Simulation summary

Within rMS-RPBEl, Ca4As2HBr (space group R-3m) is found to have an average electron effective mass of 0.65 m_0. ordered Hf0.5Zr0.5C (space group P63/mmc, No. 194) was studied in MACE-MPA-0 (machine-learned potential), where its cell volume per atom equals 12.8 Å³ per atom. Within PET-MAD-S 1.6 (machine-learned potential), Cs2TeCl4Br2 (space group I4/mmm, No. 139) (remark: without LO-TO splitting) is found to have a top zone-centre optical mode of 265 cm⁻¹. rhombohedral BiAlO3 (space group R3c) (+2% biaxial strain in the (10-10) plane) was studied in GGA-PBEsol, where its cell volume per atom equals 11.3 Å³ per atom. Li3TaO4 (space group Pmma) was studied in r²SCAN (remark: doubtful: it includes the strain energy of another functional's geometry), where its energy relative to the Pmn21 ordering equals 143.5 meV atom⁻¹. Within GGA-PBEsol, rock salt cadmium(II) oxide is found to have a calculated E_gap of 0.00 eV. In experiments on it, the band gap is 0.84 eV (rocksalt, 300 K, indirect). Within r²SCAN, antifluorite magnesium silicide is found to have a VRH shear modulus G of 51.76 GPa, a Young's modulus (Voigt–Reuss–Hill average) of 120.2 GPa, an elastic constant C11 of 129.6 GPa, an elastic constant C12 of 23.86 GPa and an elastic constant C44 of 51.06 GPa. When it is measured, the shear modulus is 47.6 GPa (Voigt average from measured stiffnesses), the Young's modulus is 120 GPa (antifluorite), the C11 is 121 GPa, the C12 is 22 GPa (300 K) and the C44 is 46.4 GPa (single crystal, 298 K, adiabatic). ordered Ga0.2Al0.8P0.8As0.2 (space group R3m, No. 160) (sheared by +2.4% between the [0001] and [11-20] axes) was studied in r²SCAN, where its calculated E_gap equals 1.63 eV. AgCuHgGeTe4 (space group I-4) (+1.6% uniaxial strain along [110], other dimensions held) was studied in optPBE-vdW, where its energy relative to the unstrained structure equals 1.446 meV atom⁻¹ and its uniaxial tensile stress (negative in compression) equals 0.969 GPa. Within PBEsol+D3, PF3 (trifluorophosphine) (space group Ama2, No. 40) (remark: doubtful) is found to have a hole effective mass m_h* harmonically averaged over directions of 6.567 m_0. the Cr-Co-Al compound CrCoAl (space group I4mm, No. 107) was studied in r²SCAN, where its elastic constant C13 equals 172.1 GPa, its elastic constant C33 equals 259.5 GPa, its elastic constant C44 equals 188.0 GPa, its Poisson's ratio (Voigt–Reuss–Hill average) equals 0.261, its polycrystalline longitudinal elastic wave velocity v_l equals 7.497 km s⁻¹ and its polycrystalline transverse sound velocity equals 4.265 km s⁻¹. Within LDA, the Fe-Co-Ga compound FeCo2Ga (space group P4/mmm, No. 123) is found to have a N(E) within ~0.2 eV of E_F of 0.546 states/eV per atom, an avg. Fermi velocity v_F of 3.292 10⁵ m/s, a near-E_F spin polarization of 3.26 %, a maximum atom-resolved spin moment of 2.591 μB, a MAE per atom (> 0 for easy axis) of -0.061 meV atom⁻¹ and a magneto-crystalline anisotropy energy (MAE) per volume (positive values favour an easy axis) of -0.892 MJ/m³.